Simulation summary

Crystal & Space group & System & Method & Remark & Arrhenius activation energy of the basal-plane mass-transport diffusion coefficient of Si (not the tracer coefficient) at 300 °C [eV] & log10 of the mass-transport (not tracer) diffusion coefficient of Si in cm²/s at 100 °C in the basal plane & log10 of the mass-transport (not tracer) diffusion coefficient of Si in cm²/s at 300 °C in the basal plane & log10 of the mass-transport (not tracer) diffusion coefficient of Si in cm²/s at 400 °C in the basal plane & Basal-plane Arrhenius prefactor of the net-transport diffusivity of Si, not tracer [cm²/s] & Activation volume of the non-tracer, net-transport diffusivity of Si within the ab plane [atomic volumes] \\
\hline
MoSi$_2$ (moly disilicide) & I4/mmm, tetragonal & 0.2 at.% excess Si & r²SCAN + transition-state theory with r²SCAN vibrations & this method missed its lab check on diffusion in compounds; may not be converged with the cell's size; a lower path may exist & 4.15 & -55.5 & -35.9 & -30.5 & 4 & 1.28 \\